Calculations on a (1 1 1) slab of monoclinic SF6 with r2SCAN+rVV10 yield a surface formation energy of 0.11 J m⁻². With r2SCANh, we obtain for tetragonal spinel CuCr2O4 a r²SCANh bandgap Eg of 1.31 eV.